Simulation summary

RaGaAs (space group P3m1) | PET-MAD-S 1.6 (machine-learned potential) | stiffness matrix element C44 24.41 GPa | polycrystalline Poisson's ratio ν (Hill average) 0.355 | vL (polycrystal) 2.887 km/s | transverse wave speed cT in a polycrystalline solid 1.370 km/s | ΘD (elastic) 146.6 K
Ga3Al4PAs6 (space group No. 8) | GGA-PBEsol | calculated largest energy gap near the Fermi level 1.333 eV | calculated E_LUMO − E_HOMO 1.333 eV
Y2Fe2CSi2 (space group C2/m), neutral Fe vacancy, 28-atom cell | HSE | near-Fermi-level density of states (DOS, window half-width ≈ 0.4 eV) 0.316 states/eV per atom
Cd2SnGeP3As (space group No. 1) | GGA-PBEsol | electron effective mass m* 0.04 m₀
AlGa3P2As2 (space group I4/mmm) | vdW-DF3-opt2 | near-Fermi-level density of states (DOS, window half-width ≈ 0.4 eV) 0.486 states/eV per atom
intermetallic Ba4Ag2Ga (space group No. 166), neutral vacant Ag site (Vac_Ag), 28 atoms/cell | r²SCAN | near-Fermi-level density of states (DOS, window half-width ≈ 0.4 eV) 0.782 states/eV per atom
intermetallic Ba3Pd2Cu2 (space group No. 12), (0 1 0) surface plane, 10.9 Å thick layer | GGA-PBEsol | work function 2.59 eV
β-cristobalite silica (space group No. 122) | GGA-PBEsol | median energy of optical transitions 12.83 eV
intermetallic IrCoGa2 (space group No. 123) | HSE | near-Fermi-level density of states (DOS, window half-width ≈ 0.2 eV) 0.203 states/eV per atom | spin polarization ratio near the Fermi energy -7.00 % | maximum local spin moment 1.319 μB
IrNiO4 (space group P2/c) | r²SCAN (remark: doubtful) | average volume per atom 9.9 Å^3/atom
Zn4STe3 (space group R3m), Sb substituting for Te (site 2 of 3), 1 in 12 | HSE | calculated E_LUMO − E_HOMO 0.000 eV
CaTi2N3 (space group Immm) | DFT-LDA | calculated band gap Eg 0.00 eV